Crystal & Symmetry & System & Method & Remark & Result \\
\hline
K2PbSSe & P21/m & - & r2SCAN+rVV10 & - & calculated band gap 1.42 eV \\
Sc$_2$RuAl$_3$ (10$\bar{1}$0) & P6$_3$/mmc, #194 & film 13.7 angstroms in thickness & r2SCAN & - & mean distance to the nearest neighbour 2.738 Å; distance between the film's outermost nuclei 12.28 Å; shortest distance between two atoms 2.582 Å \\
delafossite YCuO$_2$ & R$\bar{3}$m, #166 & Bi on the Cu site, site fraction 1/13 & r2SCAN & - & net spin moment of the cell 2 μB \\
Pt$_4$AuCu (110) & P4/mmm, #123 & film 3.9 angstroms in thickness & HSE06 & doubtful: it includes the strain energy of another functional's geometry & surface energy 1.87 J/m² \\